Q: What does PBEsol+DMFT give for fct CoPt?
A: The largest persistent d-electron local moment in the paramagnet is 1.217 Bohr magnetons, the largest instantaneous d-shell magnetic moment is 1.778 Bohr magnetons and the quasiparticle mass renormalisation is 2.724.

Task: estimate the PBEsol+DMFT result for H4MnAs3NS6 (R3) (+0.75% biaxial strain in the (0001) plane).
Answer: largest persistent d-electron local moment in the paramagnet 4.813 Bohr magnetons and largest instantaneous d-shell magnetic moment 4.833 Bohr magnetons

Q: What does PBEsol+DMFT give for B2 ScRh (Pm-3m)?
A: The largest persistent d-electron local moment in the paramagnet is 0.039 Bohr magnetons, the largest instantaneous d-shell magnetic moment is 1.174 Bohr magnetons and the quasiparticle mass renormalisation is 1.058.

Task: estimate the PBEsol+DMFT result for In₂MnZnF₆ (Fm-3m) (-3% uniaxial strain along [110], other dimensions held).
Answer: largest persistent d-electron local moment in the paramagnet 4.899 Bohr magnetons and largest instantaneous d-shell magnetic moment 4.909 Bohr magnetons

Task: estimate the PBEsol+DMFT result for TiTaS₂Te₂ (P3m1) (on the lattice of ZrTaS2Te2).
Answer: largest persistent d-electron local moment in the paramagnet 0.125 Bohr magnetons, largest instantaneous d-shell magnetic moment 1.495 Bohr magnetons and quasiparticle mass renormalisation 1.046

Task: estimate the PBEsol+DMFT result for Zr₅CrN₆ (C2/m) (remark: not the ground state).
Answer: largest persistent d-electron local moment in the paramagnet 2.602 Bohr magnetons and largest instantaneous d-shell magnetic moment 2.861 Bohr magnetons

Task: estimate the PBEsol+DMFT result for LaFeCuAl₅ (Imm2) (+6.75% shear strain between [001] and [010]).
Answer: largest persistent d-electron local moment in the paramagnet 0.524 Bohr magnetons, largest instantaneous d-shell magnetic moment 1.739 Bohr magnetons and quasiparticle mass renormalisation 1.363

Task: estimate the PBEsol+DMFT result for Fe₂C (diiron carbide) (I4/mcm) (at 8 GPa).
Answer: largest persistent d-electron local moment in the paramagnet 0.724 Bohr magnetons, largest instantaneous d-shell magnetic moment 1.888 Bohr magnetons and quasiparticle mass renormalisation 2.007

Q: What does PBEsol+DMFT give for Hf3MoN3 (R3m) (at 3 GPa)?
A: The largest persistent d-electron local moment in the paramagnet is 0.281 Bohr magnetons, the largest instantaneous d-shell magnetic moment is 1.736 Bohr magnetons and the quasiparticle mass renormalisation is 1.117.

Task: estimate the PBEsol+DMFT result for Cr₉Ir (C2/m).
Answer: largest persistent d-electron local moment in the paramagnet 0.325 Bohr magnetons, largest instantaneous d-shell magnetic moment 1.983 Bohr magnetons and quasiparticle mass renormalisation 1.290

Q: What does PBEsol+DMFT give for Cr₄Ru (I4/m) (-3% biaxial strain in the (100) plane)?
A: The largest persistent d-electron local moment in the paramagnet is 0.202 Bohr magnetons, the largest instantaneous d-shell magnetic moment is 1.946 Bohr magnetons and the quasiparticle mass renormalisation is 1.260.

Task: estimate the PBEsol+DMFT result for CrGa (Pm-3m) (-0.8% uniaxial strain along [111]).
Answer: largest persistent d-electron local moment in the paramagnet 2.827 Bohr magnetons and largest instantaneous d-shell magnetic moment 3.262 Bohr magnetons

Task: estimate the PBEsol+DMFT result for TiCo₄Pt (F-43m) (-0.5% biaxial strain in the (111) plane).
Answer: largest persistent d-electron local moment in the paramagnet 0.633 Bohr magnetons, largest instantaneous d-shell magnetic moment 1.609 Bohr magnetons and quasiparticle mass renormalisation 1.925

Q: What does PBEsol+DMFT give for ZrScTi₂V₂Ru₂ (P-4m2)?
A: The largest persistent d-electron local moment in the paramagnet is 2.602 Bohr magnetons and the largest instantaneous d-shell magnetic moment is 2.958 Bohr magnetons.

Task: estimate the PBEsol+DMFT result for FeMn4Ni4 (I4/mmm) (remark: not the ground state).
Answer: largest persistent d-electron local moment in the paramagnet 1.034 Bohr magnetons, largest instantaneous d-shell magnetic moment 2.300 Bohr magnetons and quasiparticle mass renormalisation 2.021

Q: What does PBEsol+DMFT give for Mn₂AlIn (P4/mmm)?
A: The largest persistent d-electron local moment in the paramagnet is 2.668 Bohr magnetons and the largest instantaneous d-shell magnetic moment is 3.030 Bohr magnetons.